Calculated properties

a single Co adatom on two layers of pseudomorphic Co on Rh(111) / DFT-PBEsol (remark: not checked against measurements; it's partly embedded in the top layer; the added element's arrangement is assumed) / lowest hopping diffusion barrier 0.341 eV
Co monomer on Cu(111) with a quarter of the first-layer atoms replaced by Mn / r2SCAN+rVV10 (remark: not checked against measurements; the added element's arrangement is assumed) / lowest hopping diffusion barrier 0.380 eV / Ea (exchange mechanism, adatom with surface atom) 0.954 eV